DFT results

When ZnPbAsSb (space group Cc, monoclinic) (using the ZnSnAsSb cell parameters) is calculated with r²SCAN+SOC, the N(E) within ~0.2 eV of EF is 0.056 states/eV per atom.